{"formula": "baddeleyite-type hafnium(IV) oxide", "case": "Hf-site Mg, net magnetization 1 μB (q = -1), 0 μB (q = -2)", "xc": "DD-r2SCAN", "remark": "one charge is never the lowest (negative U); the host also self-traps holes; such values missed their lab check", "vertical photoionization energy (hole release from charge -1) [eV]": 3.05}